First-principles data

## TiMo2Sn (No. 40)
LDA results
mean density of states in a window of roughly ±0.2 eV centred on EF: 0.603 states/eV per atom

## TiPdNiSi (No. 216)
r²SCAN results
density: 7.537 g cm⁻³
mean NN distance: 2.584 Å
lattice parameter a: 5.967 Å
mean distance d_avg of the 8 nearest atoms from the Si site: 2.584 Å

## Pt5Pd (No. 65)
BLYP results
formation enthalpy: 0.0 eV atom⁻¹

## Au2BrI (No. 113), +1% uniaxial strain along [110]
r2SCAN+D3(BJ) results
remark: without LO-TO splitting
highest-frequency Γ mode without LO–TO splitting: 228 cm⁻¹

## Sc3CdGa2 (P4/mmm)
HSE06 results
remark: without LO-TO splitting
highest-frequency Γ mode without LO–TO splitting: 233 cm⁻¹

## Na2YLiI5Br (P1)
r2SCAN+D3(BJ)-ATM results
CBM effective mass: 1.84 m_0

## Al3N2P (No. 119)
HISS results
mean atomic volume: 13 A^3/atom

## YCuIn3 (No. 107)
PET-MAD-S 1.6 (machine-learned potential) results
minimum optical phonon frequency ω_min at the Γ point (imaginary modes negative): 51.30 cm⁻¹

## SrNi2B2N (No. 139)
r²SCAN results
mean density of states in a window of roughly ±0.2 eV centred on EF: 0.498 states/eV per atom
orientationally averaged unscreened plasma frequency: 4.473 eV
free-carrier plasma energy in the ab plane: 4.643 eV
intraband plasma energy for polarisation parallel to the c axis: 4.114 eV
ρ0λ averaged over transport directions: 11.24 10⁻¹⁶ Ω m²
ρλ perpendicular to the c-axis: 10.79 10⁻¹⁶ Ω m²

## RhIrNi2Al4 (No. 25)
AM05 results
formation enthalpy: -0.8 eV atom⁻¹

## Ti4TaCu3 (No. 123)
MACE-MPA-0 (machine-learned potential) results
remark: without LO-TO splitting
highest-frequency Γ mode without LO–TO splitting: 227 cm⁻¹

## LiTlZrF6 (No. 149), +3% biaxial strain in the (0001) plane, other dimensions held
r²SCAN results
minimum optical phonon frequency ω_min at the Γ point (imaginary modes negative): 42.42 cm⁻¹
mean electronic dielectric constant ε∞: 2.222
n∞ (orientational average): 1.490
linear birefringence (e-ray index minus o-ray index): 0.016